First-principles data

- interstitial hydrogen in a monoclinic HfO2(010) stack between Pt(111) electrodes, at interface 1, 1.7 Å away from the last atomic plane of the electrode, 9.4×10¹³ cm⁻²: DFT-r2SCAN (remark: one site in one model; not checked against measurements) formation energy at the electrode's Fermi level (against H2 molecules) -0.30 eV
- La on Hf's site in a stack of monoclinic HfO2(010) between TiN(001) electrodes with 7.5 more O per nm², 3.0 Å from the electrode's outer plane at interface 1, in the monoclinic HfO2, at a site bonded to 7 O, 9.4×10¹³ per cm²: DFT-HSE06 (remark: one site in one model; includes another atom's leaving its site; includes a wider rearrangement of the stack; a hybrid's energy for a metal is a doubtful reference; not checked against measurements) formation energy at the electrode's Fermi level (against double hcp La and hcp Hf) 1.49 eV
- Al substituting for Zr in an orthorhombic Hf0.5Zr0.5O2 capacitor with W(001) electrodes, depth 8.0 Å in the orthorhombic Hf0.5Zr0.5O2 film, measured from the electrode's outer plane at interface 2, site with 7 O nearest neighbors, 7.5×10¹³ cm⁻²: DFT-r2SCAN (remark: one site in one model; not checked against measurements) formation energy at the electrode's Fermi level (against fcc Al and hcp Zr) 1.81 eV
- interstitial hydrogen in a monoclinic HfO2(010) stack between W(110) electrodes, at a depth of 3.8 Å into the electrode from interface 1, 9.4×10¹³ cm⁻²: DFT-HSE06 (remark: one site in one model; not checked against measurements) formation energy at the electrode's Fermi level (against H2 molecules) 0.78 eV
- oxygen vacancy in Mo(110)/a-Al2O3/Mo(110) stack, interface #2, 7.3 Å from the electrode's outermost atomic layer, in amorphous Al2O3, CN = 3 (Al), 8.9×10¹³/cm²: LAK (remark: one site in one model; not checked against measurements) formation energy at the electrode's Fermi level (against O2 molecules) 6.00 eV, scavenging energy to move this site's O into the electrode (negative if favourable) (between the electrode's inner atoms) 5.33 eV, energy to move this site's O to the nearer interface (negative if favourable) 2.18 eV
- O interstitial in a monoclinic ZrO2(010) stack sandwiched between TiN(001) electrodes, with 5.5 more O atoms per nm², at interface 2, 1.8 Å away from the last atomic plane of the electrode, 9.2×10¹³ cm⁻²: DFT-PBEsol (remark: one site in one model; the defect moves or rebonds away from this site; includes a wider rearrangement of the stack; not checked against measurements) formation energy at the electrode's Fermi level (against O2 molecules) -1.53 eV
- O replacing C in the Ti3AlC(001)/m-HfO2(001)/Ti3AlC(001) MIM stack, 2.1 Å into the electrode, measured from interface 1, bonded to 6×Ti, 7.5×10¹³/cm²: DFT-r2SCAN (remark: one site in one model; not checked against measurements) formation energy at the electrode's Fermi level (against O2 molecules and graphite) -3.51 eV
- V_O defect in a stack of a-SiO2 sandwiched between TaN(001) electrodes, with added O at an areal density of 4.0 nm⁻², interface #1, 7.6 Å from the electrode's outermost atomic layer, in amorphous SiO2, CN = 2 (Si), 8.0×10¹³/cm²: DFT-HSE06 (remark: one site in one model; not checked against measurements) formation energy at the electrode's Fermi level (against O2 molecules) 5.92 eV, energy to move this site's O to the nearer interface (negative if favourable) 2.55 eV
- Al replacing Ta in the TaN(001)/m-HfO2(001)/TaN(001) MIM stack, outermost electrode layer at interface 1, site coordinated by 4 N + 1 O, 7.5×10¹³ cm⁻²: LAK (remark: one site in one model; includes a wider rearrangement of the stack; not checked against measurements) formation energy at the electrode's Fermi level (against fcc Al and bcc Ta) -0.20 eV
- interstitial B in a stack of amorphous SiO2 sandwiched between Mo(110) electrodes, with an excess of 1.8 O per nm², at interface 1, 1.7 Å away from the last atomic plane of the electrode, 8.9×10¹³ cm⁻²: DFT-r2SCAN (remark: one site in one model; includes a wider rearrangement of the stack; not checked against measurements) formation energy at the electrode's Fermi level (against α-rhombohedral B) -0.53 eV
- interstitial O in a stack of orthorhombic Hf0.5Zr0.5O2 between TiN(111) electrodes with 5.6 more O per nm², 1.5 Å from the electrode's outer plane at interface 2, 6.3×10¹³ per cm²: DFT-HSE06 (remark: one site in one model; the defect moves or rebonds away from this site; run without spin; not checked against measurements) formation energy at the electrode's Fermi level (against O2 molecules) -3.84 eV
- O vacancy in a sandwich of monoclinic HfO2(001) between TaC(001) electrodes, interface 1, m-HfO2 side, 4.6 Å from the electrode's surface plane, site bonded to 3 Hf, 7.5×10¹³ /cm²: LAK (remark: one site in one model; not checked against measurements) formation energy at the electrode's Fermi level (against O2 molecules) 6.51 eV, scavenging energy to move this site's O into the electrode (negative if favourable) (between the electrode's inner atoms) 8.19 eV, scavenging energy to move this site's O into the electrode (negative if favourable) (in a vacancy of C that the electrode already has) 3.85 eV, energy to move this site's O to the nearer interface (negative if favourable) 2.31 eV